Computed values

[DFT-PBEsol] MgAg2GeS4 in P-42m: elastic constant C33 = 81.67 GPa, elastic constant C44 = 25.84 GPa, Hill-averaged Poisson ratio = 0.376, longitudinal acoustic velocity (polycrystalline average) = 4.606 km s⁻¹, polycrystalline transverse sound velocity = 2.054 km s⁻¹, Debye temperature (elastic) = 247.3 K